Calculated properties

When the (11$\bar{2}$0) face of Ag$_6$Cu (R$\bar{3}$m) (5.7 Å thick) is calculated with PET-MAD-S 1.6 (machine-learned potential), the specific surface energy is 1.13 J/m^2. We ran DFT-HSE06 on a Si-on-Ga substitution in Sr$_3$TaGa$_2$O$_9$ (P$\bar{3}$m1) (1 in every 4 substituted) and found that its D(E) averaged from about 0.4 eV below to about 0.4 eV above E$_F$ is 0.278 states/eV per atom.